DFT results

We ran r²SCAN on Co2ZrAl (Fm-3m) and found that its C11 is 268 GPa, its C12 is 91.1 GPa and its C44 is 106 GPa.
We ran r2SCAN+rVV10 on Ge1 Hg1 K2 Se4 (I-42m) and found that its volume per atom is 27 Å^3/atom.